With HSE06, we obtain for Ga$_4$CaO$_7$ (C2/c, monoclinic) a theoretical E$_g$ (direct) of 4.48 eV and a theoretical band-gap energy (incl. SOC) of 4.48 eV.
Calculations on Rb$_3$SnO$_3$NH$_2$ (P$\bar{1}$, triclinic) with HSE06 yield a theoretical E$_g$ (direct) of 4.09 eV.
Calculations on ReO$_2$F$_3$ (Cmce, orthorhombic) with r2SCAN+rVV10 yield a theoretical E$_g$ (direct) of 3.98 eV.
Calculations on In$_2$MgCu$_2$S$_5$ (Cm, monoclinic) with HSE06 yield a theoretical E$_g$ (direct) of 1.30 eV, a density ρ of 4.12 g/cm³ and an E$_{hull}$ (compound itself excluded from the hull) of 19 meV per atom.
With r2SCAN+rVV10, we obtain for ordered HfSe$_{1.5}$S$_{1.5}$ (Pm, monoclinic) a theoretical E$_g$ (direct) of 0.94 eV.
With HSE06, we obtain for Au$_2$BaGeSe$_4$ (I222, orthorhombic) a theoretical E$_g$ (direct) of 1.04 eV and a theoretical band-gap energy (incl. SOC) of 1.02 eV.
Calculations on Ag$_3$Dy$_3$As$_4$ (I$\bar{4}$3d, cubic) with HSE06 (remark: 4f levels left out) yield a theoretical E$_g$ (direct) of 1.44 eV.
Calculations on LiB$_6$C (Amm2, orthorhombic) with HSE06 yield a theoretical E$_g$ (direct) of 2.35 eV.